Calculated properties

With LDA on r²SCAN+rVV10 geometries, we obtain for a free-standing HfO2 slab (parent phase: polar orthorhombic Pca21, orientation: (010), cation layers: 8) (P ∥ c, 2 H2O(ads) per face, 26 Å² cell) (remark: not checked against measurements; sensitive to the arrangement of H) an absolute vacuum-level difference between the two surfaces of 0.00 eV. Calculations on the reaction Ru(dmbd)(CO)3 → Ru(dmbd)(CO)2* + CO (Ru(dmbd)(CO)3 = tricarbonyl(2,3-dimethylbutadiene)ruthenium) at a full inhibitor layer of bis(dimethylamino)dimethylsilane (bound by SiMe2(NMe2)2 + H* → SiC4H12N* + C2H7N; 0.7 per nm²) on SiOCH model surface of methylated a-SiO2 (2.8 Si-CH3/nm², 1.4 OH/nm²) (supercell area 1.45 nm², p_gas = 10 Pa) with transition-state theory on rev-vdW-DF2//r²SCAN+rVV10 (remark: not checked against measurements; from a constrained structure, not a true saddle; one patch of a glass that a learned potential made; the constraint may raise the top; the slab may have a lower form; the true top may be higher; with estimated vibrations) yield a base-10 logarithm of the unimolecular rate constant from the adsorbed state in s⁻¹ at 250 °C of -15.2. Calculations on an In atom (with a share of the trapped electrons; neighbours O at 2.19 and 2.44 Å; nearest metal Zn at 3.35 Å; 2.91 Å from the defect) at an O vacancy holding one H (charge -1; as H on metal; the missing O was bonded to 3 In; nearest metals In at 2.0 Å, In at 2.6 Å, In at 2.9 Å, Zn at 3.1 Å and In at 3.6 Å) in underdense amorphous InGaZnO4 of density 4.75 g/cm³ with r²SCAN (remark: such values missed their lab check, which had only other elements; a learned potential made the glass; metals trap two of the electrons, and in HSE06 such forms are almost never as stable as charge +1) yield a quadrupole coupling constant C_Q of ¹¹⁵In of -295 MHz and a η (EFG) of 0.77. Calculations on an In atom (bonded to 6 O; 2.66 Å from the defect) at interstitial H (charge +1; as a hydroxyl; nearest metals Ga at 2.5 Å, In at 2.7 Å, In at 3.0 Å, In at 3.3 Å and Zn at 3.5 Å) in a-In–Ga–Zn–O with cation ratio In:Ga:Zn = 2:1:1 with r²SCAN (remark: such values missed their lab check, which had only other elements; a learned potential made the glass) yield a quadrupole coupling constant C_Q of ¹¹⁵In of 202 MHz and a η (EFG) of 0.68. Calculations on gaseous WCp(CO) (name: carbonyl(cyclopentadienyl)tungsten) with r²SCAN-D4//ωB97X-D3(BJ) (remark: not checked against measurements; a ground state's spin is unsure; not a one-electron transition, so may not be a spectrum's first strong band; the ion may have a lower form) yield an E(neutral) − E(anion) at the anion's equilibrium geometry of 1.08 eV. With r²SCAN+rVV10, we obtain for the etch step (*Ge)2(*SiH)GeH + F2(g) → (*Ge)(*SiH)GeHF + *GeF (F2 breaking the Ge-Ge back bond) on Si0.5Ge0.5(100)-(2×1), with one H on each dimer atom (1.22 nm² cell) (remark: not checked against measurements; one random arrangement of the alloy) an E(product) − E(separated reactants) of -5.56 eV. Calculations on the etch step *RuOCl + *Cl → RuOCl2(g) (the Ru is an adatom, and takes Cl from the terrace) on Ru(0001) with a terrace Cl density of 1.0 per nm² (A = 1.01 nm² per surface cell) with RPBE//r²SCAN+rVV10 (remark: not checked against measurements; its electronic state is in doubt; the open-shell product is less sure) yield an energy change of reaction through to fully separated products of 3.83 eV and a ΔE_des of the gaseous product of 3.14 eV. Calculations on gas-phase silyl group transfer between SiHCl3 and Si2Cl6 producing SiHCl2SiCl3 and SiCl4 with ωB97X-D3(BJ) yield an activation entropy at 298 K and 1 bar relative to the separated reactants on the singlet surface of -185.0 J/(mol K) and a vibrational zero-point component of Δ‡H on the singlet PES referenced to the separated reactants of 0.8 kJ mol⁻¹. With GGA-PBEsol, we obtain for Al on Si's site in C54 TiSi2 [Fddd] (remark: not checked against measurements) an Ω_rel of 3.5 Å3, a rate of change of formation energy with (001) in-plane biaxial tensile strain of -42 meV/% and a strain coefficient of the formation energy for uniaxial stress along [100], tension positive of -22 meV/%. With r²SCAN, we obtain for CoSi2 [Fm-3m] (fluorite-type structure, in uniaxial strain normal to (110), lateral lattice held) a true tensile stress at 1.2% strain of 3.73 GPa, a true tensile stress at 3% strain of 9.08 GPa, a true tensile stress at 6% strain of 17.1 GPa, a true tensile stress at 9% strain of 23.5 GPa and a true tensile stress at 12% strain of 28.0 GPa. With PBE0-D3(BJ)//ωB97X-D3(BJ), we obtain for the gas-phase dissociative ionization e⁻ + Hhfac → CF3C(O)CHC(CF2)OH + F⁺ + 2 e⁻ (parent molecule: hexafluoroacetylacetone (enol)) a 0 K thermochemical threshold energy of 22.02 eV. With r²SCAN+rVV10, we obtain for CoCp2 adsorbed on TiN(111), with a full layer of O in the places of the next N (molecular adsorption, coverage 1.08 nm⁻²) (remark: not checked against measurements; an idealized termination) an adsorption energy, negative when adsorption is favourable of -1.56 eV. Calculations on the formation of Ru(NH2)(OH)F4 from RuOF4 and NH3 via gas-phase addition with r²SCAN-D4//ωB97X-D3(BJ) (remark: not checked against measurements; spin-contaminated) yield a reaction enthalpy ΔHr (298 K) of -44.8 kJ mol⁻¹. With r²SCAN, we obtain for diffusion of the Sc(Ga)-V(Ga) complex in wurtzite GaN (path: the lowest for long-range travel within one plane, charge -3) (remark: a rival form or path lies close; not checked against measurements) a migration volume (positive if pressure raises the barrier) of -2.0 Å3, a ∂Em/∂ε_biax in the (001) plane, tensile strain positive of 106 meV/%, a smallest signed change in migration barrier per unit tensile strain over all orientations, uniaxial stress along [100] of -22 meV/% and a largest (most positive) strain coefficient of the migration energy among orientations, under uniaxial tension along [100] of 137 meV/%. With ωB97M-V//r²SCAN+rVV10, we obtain for H2 adsorbed on amorphous Si3N4 with 4.3 NH2 and 4.3 NH per nm², carrying the product of Ru(chd)(CO)3 → Ru(chd)(CO)2* + CO (slab cell with a surface area of 1.16 nm²) (remark: not checked against measurements; one patch of a glass that a learned potential made; the slab has a lower form) a ΔE_ads for the molecularly adsorbed state (negative = stable) of -0.23 eV. With transition-state theory on optB88-vdW//r²SCAN+rVV10, we obtain for the reaction Mo(C6H6)2 → C12H11Mo* + H* (by C-H scission) at a full inhibitor layer of aniline (bound by aniline → C6H6N* + ½ H2; 2.6 per nm²) on bare Mo(110) (1.54 nm² cell, gas at 10 Pa) (remark: not checked against measurements; a structure isn't fully relaxed; an unconfirmed saddle; the inhibitors move aside, over an unknown barrier; with estimated vibrations) a log10 of the reactive sticking coefficient at 250 °C of -13.0.